Na2CoFeF6 (space group C2/m) was studied in DFT-PBE, where its magnetic moment equals 0.70 μB per atom. Ga substituting for Al in ZrNiAl (space group P-62m) (16.7% Ga) was studied in MS2, where its density of states within about 0.4 eV of the Fermi level equals 0.545 states/eV per atom.